DFT results

adjacent V_W + H_ads pair (substitutional vanadium plus adatom) in freestanding 1L-WSe2 (2H) by r2SCAN+rVV10 (remark: the same atoms are lower as another defect; such values missed their lab check) => transition level ε(0/-) measured from the VBM 1.42 eV, transition level ε(0/-) measured down from the CBM 0.28 eV, (0/-1) charge transition level relative to the vacuum level -3.93 eV
individual Ti atom on free-standing graphene with a pore-6 defect (six atoms of one ring removed), its 6 edge atoms each decorated with a single F, at its adsorption site by r2SCAN+rVV10 => Ti Bader charge 1.19 e, Hirshfeld spin population of Ti, N↑ − N↓ 1.74 μ_B, total magnetisation 2 μ_B, minimum Ti–C distance 1.98 angstrom, minimum Ti–F distance 2.15 angstrom
decomposition of surface-bound CH4 to surface-bound CH3 and H on Rh(111) with 4.0 coadsorbed CH per nm², cell cross-section 1.01 nm^2 by optB88-vdW//rev-vdW-DF2 (remark: the same calculation in rev-vdW-DF2 missed its lab check on clean surfaces' barriers) => activation energy (E_a) relative to the adsorbed reactant state 0.73 eV, reverse activation energy relative to the separately adsorbed products 0.54 eV, energy of the activated complex relative to the reactant in the gas phase 0.50 eV, transition-state energy relative to that on the clean surface, both referenced to the gas phase -0.02 eV
zinc blende AlN with B on 12.5% of the cation sites and Y on 12.5% of the cation sites, stress-free, one quasi-random Al36B6Y6N48 cell by r²SCAN (remark: not checked against measurements) => energy referenced to the wurtzite polymorph 51.2 meV per formula unit
Al substituting for Co at the coincidence interface of Si-terminated CoSi2(111) with Ti(0001), substituting on the most open Co site, one solute atom per 0.86 nm², matched at 7:12 surface cells, rotated by 10.9°, Ti strained by -2.2% and -2.2% by r²SCAN (remark: not checked against measurements; an idealized interface, with no sites tried inside the Ti; the partner has distorted; the host has moments that may be an artifact; the interface was relaxed in a higher electronic state) => segregation energy relative to a substitutional site in bulk CoSi2 (negative = favorable segregation) -0.46 eV
(31-40)-plane 180° domain wall of wz-SiC, IDB* model, kink interval 3½ cells, step mechanism: kink motion, biaxial strain (in the plane perpendicular to the polarization axis): +2% by GGA-PBEsol (remark: not checked against measurements) => areal energy density of the domain wall 471.5 mJ/m², domain-wall migration barrier per unit area 236.7 mJ/m², polarisation difference between the two domains separated by the wall 365.3 μC cm⁻²
cleavage of the WCl5–H bond in gas-phase WHCl5 by r2SCAN-D4//ωB97X-D3(BJ) (remark: not checked against measurements) => bond dissociation energy (BDE) at 0 K 1.44 eV
selenium–tantalum neutral-atom pair in isolation, lowest-energy state found, separate α and β spatial orbitals by scalar-relativistic LDA (remark: unlike r2SCAN's) => 2M_S at R = 1.4 Å 1
C [Fd-3m], As on C's site, charge +1 by r²SCAN (remark: such values missed their lab check) => initial-state C 1s BE shift vs. the perfect crystal (avg. of 4 atoms, 1.8 Å from defect center) 0.84 eV, initial-state C 1s BE shift vs. the perfect crystal (avg. of 12 atoms, 2.6 Å from defect center) 1.02 eV
NbSi2 [P6222], isolated [10-10] nanowire with a diameter of 0.45 nm, made, 9 atoms per unit cell, composition Nb3Si6, T = 300 K, transport along the wire axis by PBEsol on rescaled r2SCAN geometries (remark: not checked against measurements; partly reconstructed from the ideal cut; very sensitive to the Fermi level) => ballistic conductance G_b 1.47 G₀, ballistic electrical conductance divided by cross-section area 0.726 ×10¹⁵ S/m², Sharvin conductance per unit area relative to the bulk value 2.08, CRTA conductivity divided by the bulk value at identical τ 3.19
monoclinic-phase HfO2(010) capacitor with W(110) electrodes and 5.6 excess O atoms per nm², added O atom (bonded to 5 W at 1.96 to 2.32 Å; 3.5 Å into the electrode from the electrode's outer plane) at interstitial O (3.5 Å into the electrode from the electrode's outer plane) in a stack by r2SCAN ΔSCF (remark: atoms' shifts narrowly missed their lab check; one small model of the interface; the shift's zero is unsure by a few tenths of an eV; includes this model's interface dipole) => O 1s CLS vs. the average BE 3–5.5 Å from the metal in defect-free m-HfO2(010) 1.16 eV
decomposition of surface-bound N2H4 to surface-bound NH2NH and hydrogen adatom on Ru(10-15) by r2SCAN+rVV10//rev-vdW-DF2 (remark: not checked against measurements) => Δ_rE for separately adsorbed species -0.62 eV
gas-phase dissociative ionization e⁻ + Ni(vtms)(CO)2 → Ni(CO)2⁺ + SiMe3(vinyl) + 2 e⁻, vtms: vinyltrimethylsilane by PBE0-D3(BJ)//ωB97X-D3(BJ) (remark: not checked against measurements; the double hybrid and the other functionals disagree) => minimum energy thermochemically required for the reaction at 0 K 9.07 eV
Al [Fm-3m], B trapped at a vacancy, B next to 5 Al, including the vacancy's formation, B taken from α-rhombohedral B by RPBE on rescaled r2SCAN geometries (remark: not checked against measurements) => E_sol (no ZPE) 1.96 eV
Ti5Si3 [P63/mcm], tungsten impurity atoms dissolved, chemical potentials bounded by the elemental phases or spontaneous vacancy formation, competing compounds not considered by PBEsol on r2SCAN geometries (remark: not checked against measurements) => Q_int (equilibrium, Ti-rich, from the most stable site) 3.20 eV, Q_int (equilibrium, Si-rich, from the most stable site) 4.55 eV
reactant complex of the gas-phase abstraction Ir(MeCp)(chd) + O → Ir(cyclo[C(CH2)CHCHCHCH])(chd) + OH, triplet; chd: 1,3-cyclohexadiene by ωB97M-V//ωB97X-D3(BJ) (remark: not checked against measurements) => ΔH(298 K) relative to separated reactants -111.5 kJ mol⁻¹
gaseous MoOCl(NMe2)⁻, doublet, anion of: chloro(dimethylamido)oxomolybdenum by ωB97X-D3(BJ) => Mo–O interatomic distance 1.681 angstrom, Mo–Cl interatomic distance 2.358 angstrom, Mo–N interatomic distance 2.000 angstrom, Cl–Mo–N angle 119 deg, Cl–Mo–O angle 123 deg, N–Mo–O angle 118 deg
amorphous SiO2 with 4.1 OH per 100 Å² of surface, reaction O-H* + HfCp(NMe2)3 → O-Hf(C5H5)(NMe2)2* + HNMe2 (HfCp(NMe2)3 = (cyclopentadienyl)tris(dimethylamido)hafnium) at a full inhibitor layer of butyl(dimethylamino)dimethylsilane (bound by SiMe2(nBu)(NMe2) + H* → SiC6H15* + C2H7N; 2.1 per nm²), less one molecule per cell,, simulation cell cross-section 1.45 nm² by optB88-vdW//r2SCAN+rVV10 (remark: not checked against measurements; an unconfirmed saddle; one patch of a glass that a learned potential made; the slab has a lower form) => saddle-point energy relative to the isolated reactants -1.20 eV, E_a from the adsorbed state 0.14 eV, E_TS(inhibited) − E_TS(uninhibited), each at its best site 0.70 eV
amorphous InGaZnO4 of low density (5.53 g/cm³), In atom (neighbours O at 2.03, 2.10, 2.13 and 2.18 Å; H at 1.94 Å; nearest metal In at 3.21 Å; 1.94 Å from the defect) at an O vacancy holding one H (charge -1; as H on metal; the missing O was bonded to 3 In and 1 Zn; nearest metals In at 1.7 Å, Zn at 2.0 Å, In at 2.5 Å, In at 2.7 Å and In at 2.8 Å) by LAK ΔSCF on r2SCAN geometries (remark: not checked against measurements; a learned potential made the glass; it may ionize in a larger cell; metals trap two of the electrons, and in HSE06 such forms are almost never as stable as charge +1; without the cell's charged background, about 0.2 eV higher per unit of positive charge) => In 3d XPS binding energy shift vs. the mean over In atoms in the defect-free film -0.22 eV
w-GaN with mutually compensating cation and nitrogen vacancies (4.17% and 4.17% of the respective sublattices), Ga46N46 supercell, cell shape and volume relaxed to zero stress by r2SCAN+rVV10 => V/N_cation 22.87 Å^3, axial ratio 1.630, average internal parameter u 0.3822
SiO(ads) on IrSi(011) (b < a < c setting) with outermost Si layer by detailed balance with unit sticking on RPBE//rev-vdW-DF2 (remark: the same calculation in rev-vdW-DF2 missed its lab check on binding energies) => log10 of the desorption rate constant in s⁻¹ at 200 °C -10.8, log10 of the desorption rate constant in s⁻¹ at 300 °C -6.0, log10 of the desorption rate constant in s⁻¹ at 400 °C -2.6
gaseous Se(vinyl)Cl⁻, doublet, anion of: chloro(vinyl)selenium by ωB97X-D3(BJ) => Se Hirshfeld charge -0.17 e, net Hirshfeld charge of the vinyl fragment -0.24 e, Cl Hirshfeld charge -0.58 e, Hirshfeld spin population on the Se atom 0.66, vinyl ligand spin population (Hirshfeld analysis) 0.05, Hirshfeld spin population on the Cl atom 0.29
gas-phase dissociative electron attachment e⁻ + Fe(CO)3(NCMe) → Fe(CO)2(NCMe)⁻ + CO, NCMe: acetonitrile by r2SCAN-D4//ωB97X-D3(BJ) (remark: not checked against measurements; the double hybrid and the other functionals disagree) => minimum energy thermochemically required for the reaction at 0 K 0.59 eV
[B(OH)4]⁻ + H4SiO4 = [B(H3SiO4)(OH)3]⁻ + H2O (aqueous), ligand, in any protonation state: silicate by ωB97M-V/C-PCM//B3LYP-D4 with no outer waters (remark: not checked against measurements, and ωB97M-V/SMD's mean absolute error on binding constants is 8.1 log units) => base-10 logarithm of the equilibrium constant at 25 °C 3.4
the reaction SiCH3* + H* → CH4* + Si* on Si-terminated Mo3Si(110) by r2SCAN+rVV10//rev-vdW-DF2 (remark: not checked against measurements) => Δ_rE for separately adsorbed species -0.01 eV
clean Ir(111), surface Ir atom (bonded to 9 Ir, and to C of the adsorbate; 0.1 Å above the adsorbate-free surface's top heavy atom; one of 3 alike) beside the adsorbed product of the step Pt(MeCp)Me3 → C9H15Pt* + H* (Pt(MeCp)Me3 dissociates at a C-H bond of the ring's methyl), adsorption density 0.98 nm⁻² by PBEsol ΔSCF on r2SCAN+rVV10 geometries (remark: its lab check passed, but had no case like this; the product may have lower forms) => binding energy E_b of the iridium 4f7/2 level with respect to the Fermi energy after calibration to one experimental line 60.56 eV, Ir 4f7/2 CLS relative to the substrate component -0.25 eV
dissociation step [Ni(OH)(H2O)5]⁺ = [Ni(OH)2(H2O)4] + H⁺ (aqueous) by PBE0-D3(BJ)/SMD//B3LYP-D4 with 12 explicit outer waters (remark: the same calculation in ωB97M-V/SMD missed its lab check; the method's mean absolute error on like measurements is 2.2 log units) => acid ionization constant (pK_a) at 25 °C 9.1
C6H12NO4⁻(aq), singlet, protonated at alcohol O ×2; ligand, in any protonation state: bicinate by B3LYP-D4/C-PCM with no outer waters => oxygen–hydrogen bond length for the most positive hydrogen 0.985 angstrom, zero-point energy 498.7 kJ mol⁻¹
wurtzite-structure GaN with 16.7% of its cation sites occupied by La, (0001)-oriented film at -1% biaxial strain, single Ga40La8N48 special quasirandom structure by GGA-PBEsol (remark: not checked against measurements) => ε_11^S (static, ⊥ c) 13.24, c-axis static dielectric constant, strain-clamped 15.20
reaction of H2O2 with GeCl2(OH)–OGeH3 (model compound for GeO2) in water that cleaves the Ge–O linkage but not the reagent's O–O bond, with 3 extra explicit water molecules and 1 M etchant, via an associative route by ωB97M-V/SMD//B3LYP-D4 (remark: this method missed its lab check; in ωB97M-V/SMD it lies below a neighboring minimum, so is no barrier from that side) => ΔG‡(TS1) vs. separated reactants (Ge–O formation + H transfer, 25 °C) 34.4 kJ mol⁻¹, G(TS2) − G(separated reactants) for H transfer at 25 °C 39.8 kJ mol⁻¹
gas-phase reaction Pt(iPr-fmd)2 → Pt(iPr-fmd) + iPr-fmd, iPr-fmd: N,N'-diisopropylformamidinato by ωB97M(2)//PBE0-D3(BJ) (remark: not checked against measurements) => DH_298 (bond dissociation enthalpy) 472.0 kJ mol⁻¹
free-standing (010) slab of polar orthorhombic (Pca21) ZrO2 with 6 cation layers, polar axis ∥ c, double-sided HCl adsorption at 1 per 27 Å² per face by r2SCAN+rVV10 (remark: not checked against measurements; sensitive to the arrangement of H) => unsigned vacuum potential jump ΔV_vac between opposite faces 0.00 eV, change in ionization potential relative to the bare film (from the bulk VBM, averaged over both surfaces) 0.63 eV